First-principles data

the surface reaction CHCCCHCO_ads → CHCCCH_ads + CO_ads over Rh(100) was studied in harmonic transition-state theory on RPBE//rev-vdW-DF2, where its log10 of the forward rate constant in s⁻¹ at 200 °C equals 10.6, its log10 of the forward rate constant in s⁻¹ at 300 °C equals 11.2, its log10 of the forward rate constant in s⁻¹ at 400 °C equals 11.7 and its log₁₀(k_−1/s⁻¹), reverse step, per site with θ = 1 for each reacting adsorbate, T = 300 °C equals 0.4.
Within r2SCAN on r2SCAN+rVV10 geometries, a C atom (in C13H17O4Zr; bonded to 3 H and O) of the adsorbed product of the step O-Zr(MeCp)2(OMe)* + O3 → O-Zr(MeCp)(OMe)(MeCpO3)* (earlier: Zr(MeCp)2Me(OMe) binds at O-H and loses Me as CH4) on α-cristobalite SiO₂(101) with 4.9 Q³ silanols/nm² (θ = 0.61 nm⁻²) (remark: the product may have lower forms) is found to have a ground-state Bader charge of C of 0.49 e, a Bader charge on C in the core-hole state, including the charge of the hole of -0.58 e and an adsorbate Bader electron gain in the core-hole state (overstates charge transfer) of 0.09.
An added F atom (bonded to 1 Si at 1.61 Å; 1.8 Å into the amorphous SiO2 from the interface) at a Si dangling bond (backed by two O and one Si) with added F (charge 0; 1.6 Å into the amorphous SiO2 from the interface) in a stack of SiO₂/Si(111) was studied in PBEsol ΔSCF on HSE06 geometries (remark: atoms' shifts narrowly missed their lab check; one small model of the interface), where its F 1s peak position in binding energy (zero at the Si VBM, one-point experimental calibration) equals 686.27 eV.
The band of the skeletal bend at C bonded to three C and N (mixed with the rock of CH3 bonded to C; skeletal bend at Mo bonded to three N and Si; the higher in wavenumber of 2 such; one mode per cell) at the reacting site after the step Si-H* + Mo(NtBu)2(NMe2)2 → Si-Mo(NtBu)2(NMe2)* + HNMe2 on Si(100)-(2×1)-H phase with all dimers doubly occupied as H–Si–Si–H (simulation cell of 1.2 nm²) was studied in r2SCAN+rVV10 (remark: not checked against measurements; the product may have lower forms), where its IR intensity per cell with the field normal to the surface equals 0.0 km/mol.
an N vacancy decorated with 2 F atoms in the interfacial region of Si₃N₄ on the polar faces of Al₀.₂₅Ga₀.₇₅N (1.4 Å from interface 1 on the Al₀.₂₅Ga₀.₇₅N side, metal-face Al₀.₂₅Ga₀.₇₅N(0001) in contact with Si₃N₄) was studied in HSE06 (remark: one site in one model; this method missed its lab check), where its thermodynamic charge-state transition energy (+1/-1) from the valence band top of Al₀.₂₅Ga₀.₇₅N equals 3.13 eV.
Within DD-r2SCAN, a defect pair of a substitutional N impurity at the C site and N in an interstitial position (N_C–Nᵢ) in 4H-SiC (quasi-cubic C site, spin moment 0 μB in charge state +2 and 1 μB in charge state +1) (remark: the pair isn't bound at some charges) is found to have an E(+/2+) - E_VBM of 0.48 eV and an E_CBM - E(+/2+) of 3.02 eV.
a regular Si atom (as a self-trapping site) near the interface of HfO2/SiO2 on Si(001) (0.2 Å into the amorphous HfO2 from interface 2, the first interface of SiO2 with HfO2, at a site bonded to 4 O, Fermi level at the VBM of Si) was studied in r²SCAN (remark: one site in one model; not checked against measurements), where its energy to form charge state 0 from the neutral as-built site equals 0.00 eV.
a wurtzite ZnO(0001) thin film sandwiched between MoSi₂(110) electrodes under short-circuit conditions (8 cation planes thick, tetragonal MoSi2 strained to fit the film, abrupt single-domain model, planes counted from the interface that the polarization points away from) was studied in r2SCAN+rVV10 (remark: not checked against measurements; the electrode is strained by up to 5.6%), where its average cation Bader charge in cation layer 7 equals 1.26 e and its average cation Bader charge in cation layer 8 equals 1.00 e.
Within r2SCAN+rVV10, the etch step (*N)2(*NH)SiF + HF(g) + HF(g) → (*N)(*NH)SiF2 + *NH + HF(g) (HF breaking the Si-N back bond (to *N), with a second HF as the proton's relay) on a-Si₃N₄ (4.3 F nm⁻², 4.3 NH nm⁻²) (Si site with initial bond lengths Si-F 1.59 Å and Si-N 1.69, 1.80, 1.84 Å, breaking the 1.80 Å bond, 1.16 nm² cell) (remark: not checked against measurements; a better way to the gas may need less; a ligand bridges two atoms, which the equation doesn't show; its edge-sharing tetrahedra may be unusually reactive; one patch of a glass that a learned potential made; one site of one small amorphous model; the surface is metastable, as it has a lower form) is found to have a desorption energy E_des of the volatile product of 0.56 eV.
A defect pair of a substitutional Hf impurity at the Al site and H in an interstitial position (Hf_Al–Hᵢ) in θ-Al₂O₃ (charge 0, Cs symmetry, local vibrational mode: the 3rd highest of 3) was studied in r²SCAN, where its H→D isotope shift of the defect's harmonic vibrational frequency equals -374.7 cm⁻¹ and its ν(H)/ν(D) (harmonic, H → D at the defect) equals 1.383.
Within LAK on r2SCAN geometries, a Ga atom (bonded to 4 O; 3.01 Å from the defect) at an O vacancy (charge +2; the missing O was bonded to 1 In and 2 Ga; nearest metals Ga at 2.6 Å, In at 2.6 Å, Ga at 2.8 Å, Ga at 3.0 Å and Ga at 3.2 Å) in amorphous phase of In-Ga-Zn-O with 1:4:1 cation stoichiometry (remark: such values missed their lab check; a learned potential made the glass) is found to have a ⁷¹Ga QCC (C_Q) of 25.1 MHz.
Within DD-r2SCAN, a substitutional Mn impurity at the Sn site (Mn_Sn) in rutile SnO₂ (spin magnetic moments of 4 and 3 μB in charge states +1 and 0, respectively) (remark: from an extrapolated curve; such values missed their lab check) is found to have a reorganization energy in charge state +1, from the optimized geometry of charge state 0 of 1.11 eV and a HR factor, q = +1, starting at the q = 0 geometry of 32.
Within harmonic transition-state theory on rev-vdW-DF2, the reaction N2H4* → NH2NH* + H* on Ir(111) precovered with 7.8 CO per nm² (1.03 nm² cell) (remark: this method missed its lab check on clean surfaces' barriers; the layer rearranges into a higher form than its reference, and a lower one may exist) is found to have a log10 of the forward rate constant in s⁻¹ at 200 °C of 5.7, a log10 of the forward rate constant in s⁻¹ at 300 °C of 7.0, a log10 of the forward rate constant in s⁻¹ at 400 °C of 7.9 and a log₁₀(k_−1/s⁻¹), reverse step, per site with θ = 1 for each reacting adsorbate, T = 300 °C of 5.7.
A surface Co atom (bonded to 9 Co, and to Si of the adsorbate; level with the adsorbate-free surface's top heavy atom; one of 2 alike) beside the adsorbed product of the step SiH2Cl* → SiH2* + Cl* (earlier: SiH2Cl2 dissociates at its bond to Cl) on pristine cobalt (0001) substrate (θ = 1.19 nm⁻²) was studied in PBEsol ΔSCF on r2SCAN+rVV10 geometries (remark: its lab check passed, but had no case like this; the product may have lower forms; about the mean of a spin-split line), where its Co 2p3/2 binding energy shift relative to the substrate peak equals -0.11 eV.
the reaction Ru(dmpd)2* → Ru(CH3C(CH2)CC(CH2)CH3)(dmpd)* + H* on Ru(10-11) (dmpd: 2,4-dimethylpentadienyl) was studied in optB88-vdW//rev-vdW-DF2 (remark: this method puts whole depositions too far uphill; close to its periodic image, so may depend on the cell's size), where its reaction energy with each species adsorbed separately equals -3.28 eV.
the product complex of the gas-phase silylation HfF4 + Si2Cl6 → Hf(SiCl3)F3 + SiCl3F (singlet) was studied in PW6B95-D3(BJ)//ωB97X-D3(BJ) (remark: not checked against measurements), where its relative enthalpy at 298 K (vs. separated reactants) equals 28.0 kJ mol⁻¹.